First-principles data

According to PBEsol on r2SCAN geometries, substitutional La on the Ti site in amorphous TiN (mean over sites) (remark: not checked against measurements; a learned potential made the glass; sites were chosen for an easy hop of the host's atom) has a vacancy exchange barrier with a neighboring Ti vacancy of 0.77 eV. At the RPBE on r2SCAN geometries level, substitutional Rh on the Ti site in amorphous Ti$_{35}$Al$_{15}$N$_{50}$ (mean over sites) (remark: not checked against measurements; a learned potential made the glass; other atoms move most in some hops; some hops don't start from their lowest state; sites were chosen for an easy hop of the host's atom) shows a vacancy exchange barrier with a neighboring Ti vacancy of 0.33 eV. At the RPBE on r2SCAN geometries level, substitutional P on the Ti site in amorphous TiN (mean over sites) (remark: not checked against measurements; a learned potential made the glass; some hops don't start from their lowest state; sites were chosen for an easy hop of the host's atom) shows a vacancy exchange barrier with a neighboring Ti vacancy of 0.83 eV. According to r2SCAN, substitutional Ru on the Ti site in amorphous Ti$_{35}$Al$_{15}$N$_{50}$ (mean over sites) (remark: not checked against measurements; a learned potential made the glass; some hops don't start from their lowest state; sites were chosen for an easy hop of the host's atom) has a vacancy exchange barrier with a neighboring Ti vacancy of 0.55 eV. At the r2SCAN level, substitutional Mo on the Ti site in amorphous TiN (mean over sites) (remark: not checked against measurements; a learned potential made the glass; the electronic state varies in some hops; sites were chosen for an easy hop of the host's atom) shows a vacancy exchange barrier with a neighboring Ti vacancy of 1.86 eV and an E$_a$(vacancy hop) − E$_a$(Ti self-hop), from barrier difference minus vacancy binding of 0.44 eV. According to RPBE on r2SCAN geometries, substitutional Ag on the Ti site in amorphous TiN (mean over sites) (remark: not checked against measurements; a learned potential made the glass; only 1 site gave a value; sites were chosen for an easy hop of the host's atom) has a vacancy exchange barrier with a neighboring Ti vacancy of 0.47 eV and an E$_a$(vacancy hop) − E$_a$(Ti self-hop), from barrier difference minus vacancy binding of -0.23 eV. At the r2SCAN level, substitutional Ge on the Ti site in amorphous TiN (mean over sites) (remark: not checked against measurements; a learned potential made the glass; some hops don't start from their lowest state; sites were chosen for an easy hop of the host's atom) shows a vacancy exchange barrier with a neighboring Ti vacancy of 0.84 eV. At the PBEsol on r2SCAN geometries level, B on Ti's site in amorphous TiN (mean over sites) (remark: not checked against measurements; a learned potential made the glass; sites were chosen for an easy hop of the host's atom) shows a vacancy exchange barrier with a neighboring Ti vacancy of 0.92 eV. At the RPBE on r2SCAN geometries level, substitutional Au on the Ti site in amorphous TiN (mean over sites) (remark: not checked against measurements; a learned potential made the glass; other atoms move most in some hops; some hops don't start from their lowest state; sites were chosen for an easy hop of the host's atom) shows a vacancy exchange barrier with a neighboring Ti vacancy of 0.14 eV. At the r2SCAN level, substitutional Ir on the Ti site in amorphous TiSi (mean over sites) (remark: not checked against measurements; a learned potential made the glass; sites were chosen for an easy hop of the host's atom) shows a vacancy exchange barrier with a neighboring Ti vacancy of 0.77 eV. According to PBEsol on r2SCAN geometries, substitutional K on the Ti site in amorphous Ti$_{42}$C$_{17}$N$_{41}$ (mean over sites) (remark: not checked against measurements; a learned potential made the glass; only 1 site gave a value; sites were chosen for an easy hop of the host's atom) has a vacancy exchange barrier with a neighboring Ti vacancy of 1.44 eV. At the r2SCAN level, substitutional Si on the Ti site in amorphous Ti$_{42}$C$_{17}$N$_{41}$ (mean over sites) (remark: not checked against measurements; a learned potential made the glass; some hops end in hardly any well; sites were chosen for an easy hop of the host's atom) shows a vacancy exchange barrier with a neighboring Ti vacancy of 1.14 eV. According to PBEsol on r2SCAN geometries, substitutional Zn on the Ti site in amorphous TiN (mean over sites) (remark: not checked against measurements; a learned potential made the glass; some hops end in hardly any well; only 2 sites gave a value; sites were chosen for an easy hop of the host's atom) has a vacancy exchange barrier with a neighboring Ti vacancy of 0.26 eV and an E$_a$(vacancy hop) − E$_a$(Ti self-hop), from barrier difference minus vacancy binding of -1.30 eV. According to r2SCAN, substitutional Hf on the Ti site in amorphous Ti$_{42}$C$_{17}$N$_{41}$ (mean over sites) (remark: not checked against measurements; a learned potential made the glass; sites were chosen for an easy hop of the host's atom) has a vacancy exchange barrier with a neighboring Ti vacancy of 1.21 eV. At the r2SCAN level, substitutional Rh on the Ti site in amorphous TiB$_2$ (mean over sites) (remark: not checked against measurements; a learned potential made the glass; sites were chosen for an easy hop of the host's atom) shows a vacancy exchange barrier with a neighboring Ti vacancy of 1.30 eV. According to r2SCAN, substitutional Ag on the Ti site in amorphous TiSi (mean over sites) (remark: not checked against measurements; a learned potential made the glass; only 2 sites gave a value; sites were chosen for an easy hop of the host's atom) has a vacancy exchange barrier with a neighboring Ti vacancy of 0.18 eV.